Computed values

NiCu5 [C2/m], (100) surface, 11.3 Å film; LDA; density of states within about 0.2 eV of the Fermi level: 0.467 states/eV per atom
ordered In₀.₂₅Al₀.₇₅P [R3m], substitutional Tl impurity at the In site, substituted fraction x = 1/4; TM (remark: doubtful: it includes the strain energy of another functional's geometry); substitution energy: 1.04 eV
Y₃IrRhPtZn₃ [P3], substitutional Co impurity at the Rh site, substituted fraction x = 1/6; r²SCAN+rVV10; substitution energy: 1.72 eV
TiNiAl₂ [P4/mmm], neutral Ti-on-Al antisite defect, 32-atom supercell, referenced to the pure elements; HSE06 (remark: doubtful: it includes the strain energy of another functional's geometry); defect formation energy: 1.06 eV